First-principles data

Crystal, Space group, System, Theory, Result
beryllium cadmium zinc sulfide (Be3CdZn3S7), "R3m, rhombohedral", -, B1WC, theoretical widest band gap in the vicinity of the Fermi level 2.930 eV; theoretical energy gap between occupied and unoccupied states 2.930 eV
Ge1 I2 Sr4 Te1, "P2/m, monoclinic", "Sb substituting for Ge (SbGe), 1 in 4", HSE06 hybrid DFT, theoretical widest band gap in the vicinity of the Fermi level 0.705 eV; theoretical energy gap between occupied and unoccupied states 0.000 eV
As5 Ga6 In1 P2, "Cm, monoclinic", "neutral missing Ga atom (VGa) (site 1 of 6), 28-atom cell", HSE06 hybrid DFT, theoretical widest band gap in the vicinity of the Fermi level 1.058 eV; theoretical energy gap between occupied and unoccupied states 0.000 eV
calcium lanthanum silver fluoride (Ca2LaAgF8), "I4/mmm, tetragonal", "neutral Ag-on-Ca antisite (AgCa), 24-atom cell", mBJ, theoretical widest band gap in the vicinity of the Fermi level 3.248 eV; theoretical energy gap between occupied and unoccupied states 0.000 eV
CaZrN2, R-3m, "neutral N vacancy, 28-atom cell", DFT-LDA, theoretical widest band gap in the vicinity of the Fermi level 0.848 eV; theoretical energy gap between occupied and unoccupied states 0.000 eV
triclinic CaGe2O5, -, "Ir substituting for Ge (IrGe) (site 3 of 3), 1 in 8", HSE06 hybrid DFT, theoretical widest band gap in the vicinity of the Fermi level 2.380 eV; theoretical energy gap between occupied and unoccupied states 2.380 eV; net spin magnetisation per cell 1 μB; maximum spin magnetic moment on a single atom 0.456 μB
tantalum iridium silicide (TaIrSi), "F-43m, cubic", "Ge substituting for Si (GeSi), 1 in 16", HSEsol, theoretical widest band gap in the vicinity of the Fermi level 1.392 eV; theoretical energy gap between occupied and unoccupied states 1.392 eV
Mg2CdZn3O6, Pm, -, GW (G₀W₀@r2SCAN), theoretical widest band gap in the vicinity of the Fermi level 2.616 eV; theoretical energy gap between occupied and unoccupied states 2.616 eV